First-principles data

Al1 Co2 Ga2 Ir1 (I4mm, no. 107) by LDA (remark: doubtful: it includes the strain energy of another functional's geometry) => energy of mixing ΔE_mix (reference states: IrCo2Al3 and IrCo2Ga3, both in space group P4/mmm) 1.804 meV/atom